Computed values

- T-phase (P42/nmc) ZrO2 (101) film with 6 layers of metal ions and vacuum on both sides, 3.6 × 3.6 × 5.2 Å cell setting, bare surfaces, 1 Zr replaced by Zn in the topmost cation layer and 1 O removed from the slab per 45 Å² cell: r2SCAN on r2SCAN+rVV10 geometries (remark: the same calculation in r2SCAN+rVV10 missed its lab check; the doped film is only metastable; the doped film is only metastable with the dopants in the middle; includes a rearrangement of a face with the dopants in the middle) segregation energy from the film center, negative if favorable -1.301 eV per Zn